Calculations on indium at the gold position (site 2 of 2) in Sn2Ag3Au3 in Amm2, No. 38 (on 1 of 12 sublattice sites) with DFT (PBEsol) (remark: doubtful: it includes the strain energy of another functional's geometry) yield a substitution energy of 0.19 eV.

With r2SCAN meta-GGA, we obtain for phosphorus at the nitrogen position (site 2 of 3) in ordered Hf0.2Ti0.8N in R-3m, No. 166 (on 1 of 20 sublattice sites) a substitution energy of 3.80 eV.

With MACE-MPA-0 (machine-learned potential), we obtain for bromine at the selenium position in PtSeTe in P3m1, No. 156 (on 1 of 9 sublattice sites) (remark: doubtful: it includes the strain energy of another functional's geometry) a substitution energy of 0.18 eV.

With DFT (PBEsol), we obtain for S substituting for Se in marcasite-type FeSe2 in Pnnm (1 in 16) a substitution energy of -0.24 eV.

Calculations on zinc at the aluminum position (next to 1 Al and 3 S) in ordered AlSe0.5S0.5 in P-6m2, No. 187 (on 1 of 16 sublattice sites) with PET-OMat-S (machine-learned potential) (remark: doubtful: it includes the strain energy of another functional's geometry) yield a substitution energy of 1.05 eV.

Calculations on zinc at the boron position (site 4 of 4) in AlB4N4P in R3m, No. 160 (on 1 of 16 sublattice sites) with DFT (PBEsol) (remark: doubtful: it includes the strain energy of another functional's geometry) yield a substitution energy of 3.28 eV.

Calculations on Mg substituting for Y in YAlN2 in R-3m (1 in 7) with r2SCAN meta-GGA yield a substitution energy of 2.22 eV.

Calculations on lead at the aluminum position (site 2 of 3) in Al3Mg5 in Amm2, No. 38 (on 1 of 24 sublattice sites) with r2SCAN meta-GGA (remark: doubtful: it includes the strain energy of another functional's geometry) yield a substitution energy of 0.10 eV.

Calculations on Ge substituting for Sb in SbVS4 in P-6m2 (1 in 4) with PBE+D3(BJ) yield a substitution energy of -0.32 eV.

Calculations on Ti substituting for Sb in Sb2O5 in C2/c (1 in 8) with PET-OMat-S (machine-learned potential) yield a substitution energy of -3.80 eV.

With DFT (PBE), we obtain for antimony at the tin position in ordered Sn0.5Ge0.5 in R-3m, No. 166 (on 1 of 14 sublattice sites) a substitution energy of 0.03 eV.

Calculations on lead at the tantalum position (site 2 of 2) in ordered Ta0.6Nb0.4 in C2/m, No. 12 (on 1 of 15 sublattice sites) with PET-OMat-S (machine-learned potential) yield a substitution energy of 0.78 eV.

With DFT (PBE), we obtain for aluminum at the silicon position in Ni3CoSi8 in Pm-3m, No. 221 (on 1 of 16 sublattice sites) a substitution energy of -0.54 eV.

With MACE-MPA-0 (machine-learned potential), we obtain for strontium at the barium position in Au5Ba in P6/mmm, No. 191 (on 1 of 6 sublattice sites) a substitution energy of -0.08 eV.

With r2SCAN meta-GGA, we obtain for manganese at the copper position in CuAl2 in P-3m1, No. 164 (on 1 of 9 sublattice sites) a substitution energy of 0.09 eV.

With rev-vdW-DF2, we obtain for bismuth at the selenium position (site 4 of 4) in ordered In0.25Ga0.75Se in P3m1, No. 156 (on 1 of 16 sublattice sites) a substitution energy of 1.91 eV.